DFT results

Formula, Symmetry, System, Theory, Remark, Result
ordered In₀.₂₅Ga₀.₅Al₀.₂₅As, "P4̄2m, tetragonal", -, r²SCAN, -, volume 24.1 Å³/atom
ordered Ga₀.₅Al₀.₅As₀.₅Sb₀.₅, "P3m1, trigonal", -, LDA, -, calculated energy band gap 0.00 eV
ordered Ti₂In₀.₅Ga₀.₅C, "R3̄m, rhombohedral", -, PET-MAD-S 1.6 (machine-learned potential), -, stiffness matrix element C44 89.10 GPa; ν_VRH 0.210; isotropic aggregate V_P 6.709 km/s; transverse sound velocity v_t of the polycrystalline aggregate 4.063 km/s; Debye temperature derived from elastic moduli 550.8 K
NiCoZr₂Si₂, "C2/m, monoclinic", +1.5% uniaxial strain along [100], PET-OMat-S (machine-learned potential), -, elastic strain energy 2.256 meV per atom; uniaxial stress σ (positive in tension) 3.268 GPa
YCa₃NP₂, "Immm, orthorhombic", -, MACE-MPA-0+D3(BJ) (machine-learned potential), -, volume 21.5 Å³/atom
FeBaS₂O₈, "P3̄m1, trigonal", -1.5% uniaxial strain along [0001], HSE06, -, volume 14.5 Å³/atom
AlZn₂NaSe₄, "I4̄2m, tetragonal", -, r²SCAN, -, B_0 52 GPa
Y2S2Se, C2, -, HSE03, doubtful: it includes the strain energy of another functional's geometry, relative energy vs. Immm ordering 18.24 meV per atom
SrO₂, "Pnma, orthorhombic", +0.5% biaxial strain in the (010) plane, GGA-PBEsol, -, elastic strain energy 0.274 meV per atom; average in-plane stress (tensile positive) 0.664 GPa
Li2MgSnS4, I-4, -, r²SCAN, -, m_h* (harmonic average over directions) 0.851 m_0
Ni₅Mn₄, "I4/mmm, tetragonal", +3% biaxial strain in the (001) plane, GGA-PBEsol, not the ground state, a-axis lattice constant 7.698 Å; c 3.470 Å; density ρ 8.288 g cm⁻³; mean nearest-neighbour distance 2.470 Å; minimum distance from Ni to its nearest neighbors 2.468 Å; d_max from Ni to its first coordination shell 2.581 Å
Os₂BC₃, "Fmm2, orthorhombic", -, GGA-PBEsol, -, Debye temperature derived from elastic moduli 459.8 K